DFT results

According to HSE06, hexagonal InGaO3 (+0.75% shear strain between [0001] and [11-20]) has a computed smallest direct gap of 3.518 eV. Experiment gives unstrained InGaO3 (β-Ga2O3 type, C2/m) a band gap of 3.3 eV (approximate).
At the optB86b-vdW level, Rb2PoI6 [I4/m] shows a computed smallest direct gap of 1.798 eV.
According to LDA (VWN), In2ScGaN4 [R3m] (on the lattice of Y2ScGaN4) has a computed smallest direct gap of 0.876 eV.
At the HSE06+D3(BJ) level, Hf2SnSSe5 [P3m1] (+1.6% uniaxial strain along [11-20]) shows a computed smallest direct gap of 1.686 eV, an energy relative to the unstrained cell of 2.255 meV/atom and a uniaxial stress, positive in tension of 1.887 GPa.
At the HSE06 level, Ga3Al2P5 [R3m] shows a computed smallest direct gap of 2.808 eV.
According to DD-r2SCANH, BaSrCaWO6 [F-43m] has a computed smallest direct gap of 5.163 eV.
At the LDA level, half-Heusler TiPtGe [F-43m] (+1.6% biaxial strain in the (001) plane) shows a computed smallest direct gap of 1.597 eV.
At the TASK level, Mo3SSe4Te [Cm] (-2.4% biaxial strain in the (100) plane) shows a computed smallest direct gap of 1.653 eV.